Al₂Si₂O₇ in C2/c; DFT (r2SCAN); pressure shift rate of the highest-frequency vibrational mode 5.5 cm-1/GPa; Gruneisen parameter of the highest phonon mode 0.67; min. Grüneisen γ (modes ≥ 50 cm-1) -0.66; bulk modulus of elasticity 138 GPa